{"compound": "silver gallium diselenide (AgGaSe₂)", "space_group": "Ibam", "method": "v2-sregTM", "hole effective mass (harmonic mean over directions) [m_e]": 0.911}
{"compound": "KH₂PO₃S", "space_group": "Cm", "system": "(001)-plane biaxial strain: +3%", "method": "PBEsol", "remark": "doubtful", "hole effective mass (harmonic mean over directions) [m_e]": 7.180}
{"compound": "Bi2O3", "space_group": "P-421c", "system": "-0.5% biaxial strain in the (001) plane", "method": "SCAN", "remark": "doubtful", "hole effective mass (harmonic mean over directions) [m_e]": 2.534}
{"compound": "ZnCd₃Mg₂O₆", "space_group": "P2/m", "system": "-1% strain applied along the [010] axis", "method": "r2SCAN", "remark": "doubtful", "hole effective mass (harmonic mean over directions) [m_e]": 0.798}
{"compound": "ordered Cd₀.₂Zn₀.₈S₀.₄Se₀.₆", "space_group": "Imm2", "system": "(100)-plane biaxial strain: -1%", "method": "PBEsol+D3(BJ)", "hole effective mass (harmonic mean over directions) [m_e]": 0.294, "strain energy per atom [meV per atom]": 1.540, "average in-plane stress (tensile positive) [GPa]": -1.177}
{"compound": "Ba2TeSe2", "space_group": "I4/mmm", "method": "SG4", "hole effective mass (harmonic mean over directions) [m_e]": 0.539, "median optical transition energy [eV]": 3.872}
{"compound": "ordered Mg₀.₅Zn₀.₅SnP₂O₈", "space_group": "C2/m", "method": "r2SCAN+rVV10", "hole effective mass (harmonic mean over directions) [m_e]": 1.962}
{"compound": "GaIn₆P₄As₃", "space_group": "R3m", "method": "r2SCAN", "hole effective mass (harmonic mean over directions) [m_e]": 0.111}
{"compound": "germanium(IV) sulfide (GeS₂)", "space_group": "P4₁2₁2", "method": "mBJ", "hole effective mass (harmonic mean over directions) [m_e]": 1.148}
{"compound": "BiSbOSe₂", "space_group": "Cmc2₁", "system": "with the lattice vectors of BiSbOS₂", "method": "r2SCAN", "remark": "doubtful", "hole effective mass (harmonic mean over directions) [m_e]": 0.408}
{"compound": "MgZn3Se3Te", "space_group": "P3m1", "method": "r2SCAN", "hole effective mass (harmonic mean over directions) [m_e]": 0.328}
{"compound": "GaLaB₂O₆", "space_group": "R-3", "method": "AM05", "remark": "doubtful", "hole effective mass (harmonic mean over directions) [m_e]": 3.220}